Calculated properties

| Formula | Symmetry | Case | Theory | Average DOS within approximately ±0.2 eV of the Fermi level [states/eV per atom] |
|---|---|---|---|---|
| Hf-Ti-Al compound HfTi$_2$Al$_2$ | P4/mbm, no. 127 | (100) facet, slab thickness = 3.7 Å | mBEEF | 1.274 |